{"compound": "Si2H6/a-HfO2 (6.7 F nm⁻²)", "system": "not dissociated, surface concentration 0.84E14 cm-2", "method": "r2SCAN+rVV10", "remark": "one small patch, and a learned potential made the glass; the surface is metastable, as it has a lower form", "E_def(surface) [eV]": 0.09, "ΔE_def of the adsorbate [eV]": 0.04, "ΔE_int of the deformed adsorbate and slab [eV]": -0.81, "nonlocal dispersion component of E_ads [eV]": -0.32}